Formula  Space group  Theory  Result
TaCs3O4  I-42m  DFT (PBEsol)  second-order elastic constant C13 25.17 GPa; second-order elastic constant C33 37.02 GPa; second-order elastic constant C44 8.52 GPa; Poisson's ratio (Voigt–Reuss–Hill average) 0.383; aggregate compressional wave velocity VP 2.796 km s⁻¹; transverse sound velocity vt of the polycrystalline aggregate 1.218 km s⁻¹
Mo7Ir  Fm-3m  DFT (r2SCAN)  formation energy from the elements 0.25 eV per atom